Calculated properties

HSE12s run on (010) GaInNAs surface [Cm, No. 8], thickness t = 5.5 Å finished: computed smallest direct gap = 1.045 eV
PET-OMAD-S+D3(BJ) (machine-learned potential) run on Sb6STe8, neutral S-on-Sb antisite (site 3 of 3) in a sheet, supercell size: 30 atoms, reference: pure elements finished: defect formation energy = 1.1 eV
HSE06 hybrid DFT run on ScSbSe [P4/nmm], (110) surface, 8.0 Å film (remark: doubtful: it includes the strain energy of another functional's geometry) finished: surface energy = 0.5 J/m²
DFT (PBEsol) run on Bi2Sr2O5 [P21/m, No. 11], Zr-on-Bi substitution (site 1 of 2), sublattice concentration 1/8 (remark: doubtful) finished: net spin moment of the cell = 0.332 μB, largest spin moment on one atom = 0.007 μB
DFT (PBEsol) run on pyrite-type PdN2 [Pa-3], Cr substituting for Pd, 1 in 16 (remark: doubtful) finished: substitution energy = -1.1 eV
OFR2 run on InNi6Sb [P4/mmm, No. 123], neutral Sb-on-Ni antisite (next to 8 Ni and 4 Sb), supercell size: 32 atoms, reference: pure elements (remark: doubtful: it includes the strain energy of another functional's geometry) finished: defect formation energy = 2.8 eV
HSE06 hybrid DFT run on Cr5Te6Se2 [C2/m, No. 12], neutral Te-on-Cr antisite (next to 2 Se and 4 Te), supercell of 26 atoms finished: net spin moment of the cell = 26.2 μB, largest spin moment on one atom = 3.387 μB
HSE06 hybrid DFT run on Al3Ti2 [P4/m, No. 83], Ge-on-Al substitution (next to 6 Al and 6 Ti), sublattice concentration 1/24 finished: density of states within about 0.4 eV of the Fermi level = 0.410 states/eV per atom